First-principles data

Formula & Symmetry & System & Functional & Critical temperature for superconductivity with p-type doping of 0.05 holes per atom [K] & Critical temperature for superconductivity in anisotropic theory under p-type doping of 0.05 holes per atom [K] & e-ph coupling parameter with 0.05 electrons removed per atom & Electron-phonon-coupling-weighted log-average phonon energy at a hole concentration of 0.05 per atom [meV] \\
\hline
chalcopyrite CuGaTe₂ & - & carriers: holes, per-atom: 0.05 & GGA-PBEsol & 0.0 & 0.0 & 0.13 & 9.9 \\
CuCdGaS3 & Cm & carriers: holes, per-atom: 0.05 & GGA-PBEsol & 0.0 & 0.0 & 0.10 & 12.4 \\